CeOCl2 (P6_3/mmc, hexagonal) was studied in HSE06+D3, where its theoretical electronic band gap equals 2.58 eV.
Within GW (G₀W₀@r2SCAN), BiAuO3 (Pbcm, orthorhombic) (start: r²SCAN) is found to have a theoretical electronic band gap of 1.91 eV.
Within DFT-HSE06, BaAs2O6 (P63/mcm) is found to have a theoretical electronic band gap of 5.53 eV.
Within HSE06+D3, diselenium pentoxide (Se2O5) (P2_1/c, monoclinic) is found to have a theoretical electronic band gap of 4.78 eV.
K2Pd3Te4 (P6_222, hexagonal) was studied in DFT-HSE06, where its theoretical electronic band gap equals 0.99 eV.
MoB2O6 (C2, monoclinic) was studied in DFT-HSE06, where its theoretical electronic band gap equals 5.82 eV.
Within DD-r2SCANH with spin-orbit coupling, HgBeTe2 (I-42d, tetragonal) is found to have a theoretical electronic band gap of 1.65 eV.
zinc-blende ZnPo was studied in DFT-HSE06 (remark: without spin-orbit coupling), where its theoretical electronic band gap equals 0.47 eV.